First-principles data

Within HSE, the (100) surface of monoclinic Na$_{2}$NbO$_{6}$As (C2/c) (half a plane of Na termination above O, from the bulk band edges) is found to have an ionization energy of 6.95 eV.
Within HSE, the (010) surface of BaBe(PO4)F (Cc) (ending in O over O, from the bulk band edges) is found to have an ionization energy of 8.50 eV.
The (100) surface of LaZr2F11 (Ibam) (ending in 2 F over ZrF, from the bulk band edges) was studied in HSE, where its ionization energy equals 11.52 eV.
The (010) surface of orthorhombic ZnMgLa$_{2}$S$_{5}$ (Cmc2$_{1}$) (S termination above S, from the bulk band edges) was studied in r²SCAN, where its ionization energy equals 6.21 eV.